Calculated properties

rutile ZnF2 (P42/mnm), at 4 GPa by PBEsol → lattice constant a 4.646 Å, lattice constant c 3.116 Å, density 5.105 g/cm³, mean distance to the nearest neighbour 1.991 Å, shortest distance from F to its first shell of neighbours 1.991 Å, longest distance from F to its first shell of neighbours 2.026 Å; vs experiment: ZnF2 (P42/mnm) at ambient pressure: a = 4.715, c = 3.131 Å; ZnF2 (tetragonal, P42/mnm) at ambient pressure: density = 4.9 g/cm³
cubic BAs (F-43m) by PBEsol → lattice constant a 4.778 Å, density 5.221 g/cm³, mean distance to the nearest neighbour 2.069 Å; vs experiment: a = 4.77 Å (zincblende), density = 5.22 g/cm³ (zincblende, 300 K)
tetragonal AlN2Sc (P-4m2) by PBEsol → lattice constant a 3.254 Å, lattice constant c 4.649 Å, density 3.372 g/cm³, mean distance to the nearest neighbour 1.967 Å
MgZnO2 (I-42d) by r2SCAN → lattice constant a 4.543 Å, lattice constant c 9.163 Å, density 4.274 g/cm³, mean distance to the nearest neighbour 1.967 Å